DFT results

[r2SCAN+rVV10] Na2ZnSnO4 (I-4, tetragonal): shear elastic modulus = 15 GPa, tensile modulus = 40 GPa
[r2SCAN] Al2SnSe (I-42d, tetragonal): shear elastic modulus = 28 GPa, tensile modulus = 71 GPa